the reaction CH3NH2* → CH2NH2* + H* on Si-terminated C54-TiSi2(111)
functional: harmonic transition-state theory on optB88-vdW//rev-vdW-DF2
remark: the same calculation in rev-vdW-DF2 missed its lab check on barriers; the barrier may be too low, as DFT didn't follow the whole path
log10 of the forward rate constant in s⁻¹ at 200 °C: -1.4
log10 of the forward rate constant in s⁻¹ at 300 °C: 1.0
log10 of the forward rate constant in s⁻¹ at 400 °C: 2.6
log10(k_rev/s⁻¹) at 300 °C, per site at unit coverages: 2.7
log10 of the reaction probability per incident gas molecule at 300 °C: -9.1

decomposition of adsorbed cyclic CH(SiCl₃)CHCHCHCH to adsorbed cyclopentadienyl and adsorbed SiCl₃ on the silicon-terminated (011) surface of PtSi (axes ordered b < a < c)
functional: harmonic transition-state theory on r2SCAN+rVV10//rev-vdW-DF2
remark: the same calculation in rev-vdW-DF2 missed its lab check on barriers; only an estimate, as no saddle converged
log10 of the forward rate constant in s⁻¹ at 200 °C: -11.5
log10 of the forward rate constant in s⁻¹ at 300 °C: -7.2
log10 of the forward rate constant in s⁻¹ at 400 °C: -4.2
log10(k_rev/s⁻¹) at 300 °C, per site at unit coverages: -8.5
log10 of the reaction probability per incident gas molecule at 300 °C: -4.9

H loss from adsorbed CHC to give C2* and H* on β-Mo₂N(001) with Mo/N termination
functional: harmonic transition-state theory on RPBE//rev-vdW-DF2
log10 of the forward rate constant in s⁻¹ at 200 °C: 1.7
log10 of the forward rate constant in s⁻¹ at 300 °C: 3.7
log10 of the forward rate constant in s⁻¹ at 400 °C: 5.1
log10(k_rev/s⁻¹) at 300 °C, per site at unit coverages: 4.9

surface dissociation step CH₃C(CH₂)NC* + * → CH₃C(CH)NC* + H* on Ni/Si-terminated NiSi(111)
functional: harmonic transition-state theory on RPBE//rev-vdW-DF2
remark: the surface itself rearranges; the barrier may be far too high, as the path may not begin at the reactant's lowest pose
log10 of the forward rate constant in s⁻¹ at 200 °C: -1.0
log10 of the forward rate constant in s⁻¹ at 300 °C: 1.6
log10 of the forward rate constant in s⁻¹ at 400 °C: 3.4
log10(k_rev/s⁻¹) at 300 °C, per site at unit coverages: 1.3

reaction CO* → C* + O* on Sc/Si-terminated ScSi(010) (axes c < a < b)
functional: harmonic transition-state theory on r2SCAN+rVV10//rev-vdW-DF2
remark: the same calculation in rev-vdW-DF2 missed its lab check on barriers; the program warned about an electronic state
log10 of the forward rate constant in s⁻¹ at 200 °C: 6.0
log10 of the forward rate constant in s⁻¹ at 300 °C: 7.1
log10 of the forward rate constant in s⁻¹ at 400 °C: 7.9
log10(k_rev/s⁻¹) at 300 °C, per site at unit coverages: 3.7
log10 of the reaction probability per incident gas molecule at 300 °C: 0.0

*CH₂C(O)CCHCHC → *CHC(O)CCHCHC + *H over Rh(211)
functional: harmonic transition-state theory on r2SCAN+rVV10//rev-vdW-DF2
remark: the same calculation in rev-vdW-DF2 missed its lab check on barriers; the slab's lower magnetic state isn't used
log10 of the forward rate constant in s⁻¹ at 200 °C: 6.6
log10 of the forward rate constant in s⁻¹ at 300 °C: 7.7
log10 of the forward rate constant in s⁻¹ at 400 °C: 8.6
log10(k_rev/s⁻¹) at 300 °C, per site at unit coverages: 5.4

CH₃OH* → CH₂OH* + H* on Ir(111) already carrying 3.9 × 10¹⁴ F adatoms/cm², 1.03 nm² cell
functional: harmonic transition-state theory on r2SCAN+rVV10//rev-vdW-DF2
remark: the same calculation in rev-vdW-DF2 missed its lab check on clean surfaces' barriers
log10 of the forward rate constant in s⁻¹ at 200 °C: 6.0
log10 of the forward rate constant in s⁻¹ at 300 °C: 7.1
log10 of the forward rate constant in s⁻¹ at 400 °C: 7.9
log10(k_rev/s⁻¹) at 300 °C, per site at unit coverages: 5.7

TaN(10-11) surface reaction Ta(NH₂)I* → Ta(NH₂)* + I* (ε phase, N-terminated slab)
functional: harmonic transition-state theory on r2SCAN+rVV10//rev-vdW-DF2
remark: the same calculation in rev-vdW-DF2 missed its lab check on barriers
log10 of the forward rate constant in s⁻¹ at 200 °C: 10.7
log10 of the forward rate constant in s⁻¹ at 300 °C: 11.0
log10 of the forward rate constant in s⁻¹ at 400 °C: 11.3
log10(k_rev/s⁻¹) at 300 °C, per site at unit coverages: 11.2